Simulation summary

With HISS, we obtain for Hf5Ti3C8 (Cm) a DOS near EF (about ±0.4 eV) of 0.089 states/eV per atom. Calculations on the (100) face of Ti2VC3 (I4/mmm) (4.5 Å thick film) with DFT (PBEsol) (remark: doubtful) yield a workfunction of 4.08 eV. With rev-vdW-DF2, we obtain for VMoSe3Te (Imm2) a mean atomic volume of 21.5 Å³/atom. Calculations on HfSe2I2 (P-1) with DFT-LDA yield a theoretical band-gap energy of 1.15 eV. With hybrid DFT (HSE06), we obtain for a neutral silicon vacancy (V_Si) (next to 1 C) in GeSiC (Cm) (pure-element reservoirs, 36-atom supercell) (remark: doubtful: it includes the strain energy of another functional's geometry) an E_form of 1.41 eV. Calculations on Fr2PdSb (Amm2) with r2SCAN-L yield a DOS near EF (about ±0.4 eV) of 0.659 states/eV per atom. Calculations on Sc3Co2Al4 (P-6) with AM05 yield a DOS near EF (about ±0.4 eV) of 0.619 states/eV per atom, a DOS spin polarization near EF of -7.62 % and a largest atomic spin magnetic moment of 0.445 μ_B. With DFT (PBEsol), we obtain for silver on the nickel site (Ag_Ni) (site 5 of 5) in Co2Pd7Ni5 (P3m1) (20% Ag-doped) a DOS near EF (about ±0.4 eV) of 1.363 states/eV per atom, a DOS spin polarization near EF of -58.10 %, a total magnetization of the cell of 8.519 μ_B and a largest atomic spin magnetic moment of 2.026 μ_B. Calculations on the (11-20) face of CdHgO2 (R-3m) (7.0 Å thick film) with DFT-LDA yield a specific surface energy of 0.78 J/m². With DFT (PBEsol), we obtain for nickel on the platinum site (Ni_Pt) in Pt2Si3 (P6_3/mmc) (site fraction 1/16) a substitutional energy of 0.33 eV. Calculations on BaHf3N4 (P63/mmc) with DFT (r2SCAN) yield a cell length a of 3.273 Å and a lattice parameter c of 23.22 Å. With DFT (r2SCAN), we obtain for Ba2SrCl6 (Immm) a formation energy per atom of -2.91 eV/atom.